Computed values

We ran RPA@r2SCAN on Sc2ZnGeN4 (I-4) and found that its ΔH_f is -0.95 eV atom⁻¹.

We ran rev-vdW-DF2 on monoclinic PtTeI₂ (P2₁/m) and found that its ΔH_f is -0.39 eV atom⁻¹.

We ran rev-vdW-DF2 on tetragonal SrZnAsF (P4/nmm) (remark: doubtful: it includes the strain energy of another functional's geometry) and found that its ΔH_f is -1.92 eV atom⁻¹.

We ran DFT (LDA) on monoclinic ordered CaI₀.₅Cl₁.₅ (Cm) (remark: doubtful: it includes the strain energy of another functional's geometry) and found that its ΔH_f is -2.43 eV atom⁻¹.